DFT results

With DFT-HSE06, we obtain for ordered Cd0.6Zn0.4S0.6Te0.4 (space group I-4m2) a cell volume per atom of 26.8 Å^3/atom.
With rev-vdW-DF2, we obtain for Sn2TiTe6 (space group P-31m) a cell volume per atom of 30.4 Å^3/atom.
With PET-OMat-S (machine-learned potential), we obtain for Pd3Cd (space group Pm-3m) a cell volume per atom of 16.4 Å^3/atom.
Calculations on ordered Ta0.5Nb0.5V5 (space group C2/m) with PBEsol+SOC yield a cell volume per atom of 13.8 Å^3/atom.
With DFT-PBEsol, we obtain for Ta8Rh2GaSn (space group P422) a cell volume per atom of 17.3 Å^3/atom.
With MACE-MPA-0 (machine-learned potential), we obtain for Ni4Au2Ag3 (space group C2/m) a cell volume per atom of 14.8 Å^3/atom.
Calculations on Ba2Y4Se5S (space group C2/m) with DFT-PBEsol yield a cell volume per atom of 25.7 Å^3/atom.
With DFT-r2SCAN, we obtain for Hf2Mn3Ge (space group P6_3/mmc) (remark: doubtful) a cell volume per atom of 16.1 Å^3/atom.
With MACE-MPA-0 (machine-learned potential), we obtain for Cr2Al (space group P-3m1) a cell volume per atom of 12.4 Å^3/atom.
Calculations on Cu2ZnTiS4 (space group Pmn2_1) with DFT-r2SCAN yield a cell volume per atom of 18.9 Å^3/atom.
With DFT-r2SCAN, we obtain for SrGa6 (space group P4/nbm) (remark: doubtful) a cell volume per atom of 20.9 Å^3/atom.
With SevenNet-l3i5 (machine-learned potential), we obtain for RbScGaF7 (space group Amm2) a cell volume per atom of 14.0 Å^3/atom.